Rb5GeP3 in Pnma, No. 62, (001) surface plane, terminated by Rb over P by r2SCAN+rVV10 → surface energy 0.26 J/m2
CuGaTeSe in Cc, No. 9, (010) surface plane, terminated by GaTeSe over Cu by r2SCAN+rVV10 → surface energy 0.52 J/m2